Simulation summary

formula & symmetry & case & theory & remark & result \\
\hline
shorted thin-film capacitor of wurtzite-structured Al₀.₈₆B₀.₁₄N(0001) with N-terminated TiN(111) as top and bottom electrodes & - & 8 cation planes thick, ordered alloy with zigzag chains of the rarer cation, rock-salt TiN strained to fit the film, single domain & HSE06 band edges on the r2SCAN+rVV10 line-up & this method missed its lab check; an electrode reconstructed; an interface reacted & electron barrier Φ_e at the interface with negative bound polarization charge 3.73 eV; Schottky barrier for electrons Φ_Bn (P toward the contact) 3.71 eV; hole injection barrier at the electrode from which the polarization points away 2.17 eV; p-type Schottky barrier with polarisation pointing towards the interface 2.19 eV \\
hafnium diboride & P6/mmm & AlB2-type structure, in tension along [0001], other stresses relaxed & r2SCAN & - & ε_trans along [21̄1̄0] at ε_axial = +1% -0.2 %; ε_trans along [21̄1̄0] at ε_axial = +2.5% -0.4 %; ε_trans along [21̄1̄0] at ε_axial = +5% -0.8 %; ε_trans along [21̄1̄0] at ε_axial = +7.5% -1.1 %; ε_trans along [21̄1̄0] at ε_axial = +10% -1.5 %; ε_trans along [21̄1̄0] at ε_axial = +12.5% -1.7 % \\
N on O's site with added F near the interface of amorphous SiO2 on amorphous InGaZnO4 (model 2) & - & 1.5 Å into the amorphous InGaZnO4 from interface 1 & HSE06 & one site in one model; one charge is only metastable; the glass itself may hold the carrier; this method missed its lab check & defect level (-1/-2) above E_V of a-InGaZnO₄ 3.21 eV \\
rhodium silicide & Pnma & Sn-for-Rh substitution & r2SCAN & - & q_Bader(Sn) 0.54 e; magnetic moment on the Sn atom 0 μB; Ω_rel 11.4 Å3; minimum Sn-Si distance 2.61 Å; minimum Sn-Rh distance 2.75 Å \\
pristine (111) facet of Al & - & ordered monolayer of the phosphonic acid C12H11O3P (R-PO(OH)2 → RPO3H* + ½ H2, R = biphenyl-4-yl), 4.84 molecules per nm², 2 per cell & BEEF-vdW on rev-vdW-DF2 geometries & this kind of calculation missed its lab check; such changes were mostly too negative; a thicker slab binds a little more weakly & ΔΦ -2.08 eV \\
amorphous ternary oxide containing gallium and zinc in a mole ratio of 2 to 1 & - & Zn atom (bonded to 4 O; 3.19 Å from the defect) at interstitial H (charge -1; as a hydroxyl; nearest metals Ga at 2.5 Å, Ga at 2.5 Å, Ga at 2.6 Å, Ga at 3.0 Å and Ga at 3.1 Å) & r2SCAN & such values missed their lab check; a learned potential made the glass; metals trap two of the electrons; includes a lasting rearrangement of the glass & electric quadrupole interaction constant C_Q(⁶⁷Zn) 16.0 MHz; quadrupolar asymmetry parameter η_Q 0.87 \\
o-phase Hf₀.₅Zr₀.₅O₂(100) on an amorphous SiO₂ layer & - & Hf atom (bonded to 6 O at 2.08 to 2.19 Å; 2.2 Å from the defect's centre; 3.5 Å into the orthorhombic Hf0.5Zr0.5O2 from the interface) at an O vacancy (charge +1; spin moment 1 μB; 4.5 Å into the orthorhombic Hf0.5Zr0.5O2 from the interface) in a stack & PBEsol ΔSCF on HSE06 geometries & atoms' shifts narrowly missed their lab check; one small model of the interface; the alloy is an ordered stand-in; the mean of any spin-split line; includes a move of the unpaired electrons, which photoemission may not show; the frozen core made Hf's shifts 21% too large in test molecules & Hf 4f binding energy shift with respect to the same atom without the defect -0.07 eV \\
amorphous ternary oxide containing indium and zinc in a mole ratio of 2 to 1 & - & Zn atom (neighbours O at 1.92, 1.93 and 1.94 Å; nearest metal In at 2.83 Å; 2.1 Å from the defect) at an O vacancy (charge +2; the missing O was bonded to 2 In and 2 Zn; nearest metals Zn at 2.1 Å, In at 2.4 Å, Zn at 2.5 Å, In at 2.7 Å and In at 3.2 Å) & HSE06 ΔSCF on r2SCAN geometries & not checked against measurements; a learned potential made the glass; without the cell's charged background, about 0.2 eV higher per unit of positive charge & ΔBE(Zn 2p) relative to the Zn mean in the defect-free film 0.74 eV \\
clean gold (111) surface & - & reaction N2H4 → NH2* + NH2* (dissociative adsorption), 1.16 nm² cell & r2SCAN+rVV10 & - & zero-point correction to E_a from the adsorbed state -0.16 eV; difference in zero-point energy between the transition state and the separated reactants -0.09 eV; zero-point energy correction to the adsorption energy before reaction 0.06 eV; zero-point vibrational energy (ZPVE) correction to the reaction energy of the product relative to the separated reactants -0.12 eV \\
β-silicon nitride & - & defect pair of a Mg-for-Si substitution and a P-for-Si substitution, charge 0, spin 1/2, about C1 symmetry, nucleus: Si with 4 N at 1.73 to 1.74 Å, 3.31 Å from the atom with the most spin & PBEsol on HSE06 geometries & the isotropic part lacks core polarization & ²⁹Si a_iso 4.74 MHz; ²⁹Si anisotropic hyperfine parameter b (with A∥ = a + 2b) -0.40 MHz \\
4H-silicon carbide & - & S-for-Si substitution, 4H polytype, charge -1, spin 1/2, on the quasi-cubic site of Si, about Cs symmetry, nucleus: C with 1 S at 1.87 Å and 3 Si at 1.88 Å, 3.27 Å from the atom with the most spin & PBEsol on HSE06 geometries & - & spin density integrated over the atom's Voronoi cell 0.108 electrons \\
inward diffusion of O at the Ir(111) surface & - & 1.7 O atoms/nm², from its most stable site up to 2.15 Å deep to that 2.15 to 4.3 Å deep & rev-vdW-DF2 & not checked against measurements; magnetic, but relaxed without spin; the saddle leads to a state with a displaced host atom; not the effective barrier, as the route passes a lower minimum that would trap the atom & saddle-point energy relative to the initial site, ZPE not included 3.20 eV \\
α-AlF3(01-12) at its sixfold site & - & reaction Al* + 3 F* + 2 iPrOH(g) → Al vacancy + AlF(OiPr)2(g) + 2 HF(g) at a top Al atom (originally bonded to 6 F), 1.92 nm² cell & rev-vdW-DF2//r2SCAN+rVV10 & r2SCAN+rVV10 missed its lab check on which materials etch & overall reaction energy per atom removed 5.74 eV \\
the C40 NbSi2(0001) / 7 atomic planes of N-terminated rock-salt TiN(111) / C40 NbSi2(0001) junction & - & listed from the bottom up, matched at 3:7:3 surface cells, strained by up to 3.3%, each crystal's close-packed rows turned from the last one's by 17° then 17° & PBEsol & the same calculation in r2SCAN missed its lab check; an idealized interface & W_ad of the TiN on the lower NbSi₂ 3.30 J/m² \\
MgO & Fm-3m & N on O's site next to Sc on Mg's site, in its lowest form at each charge & HSE06 & the pair may not be bound; not checked against measurements & ε(+2/+1) − E_v 0.42 eV; linear pressure coefficient of ε(+2/+1) − E_VBM -20 meV/GPa; d(E_C − E_T)/dp, +2/+1 level 85 meV/GPa \\
Ru₂Al₃ & I4/mmm & vacancy-mediated Ir diffusion, on Al's site, paired with a vacancy of Al, rich limits set by the pure elements or spontaneous vacancies, ignoring other compounds & PBEsol on r2SCAN geometries & the same calculation in r2SCAN missed its lab check; an upper bound; diffusion in real samples may be far faster & diffusion activation energy at the equilibrium vacancy concentration under Ru-rich conditions 2.61 eV; diffusion activation energy at the equilibrium vacancy concentration under Al-rich conditions 3.73 eV \\